reaction MoOF4(g) + 2/9 (CH3)3CNH2(g) → Mo(s) + 7/9 CF2O(g) + 1/9 CO2(g) + 1/9 N2(g) + 22/9 HF(g) / RPBE//rev-vdW-DF2 (remark: this method missed its lab check, putting depositions too far uphill) / electronic energy change of the reaction, ΔE 3.26 eV / reaction Gibbs energy at 200 °C with all gaseous species at partial pressures of 1 bar 1.72 eV / reaction Gibbs energy at 300 °C with all gaseous species at partial pressures of 1 bar 1.42 eV / reaction Gibbs energy at 400 °C with all gaseous species at partial pressures of 1 bar 1.12 eV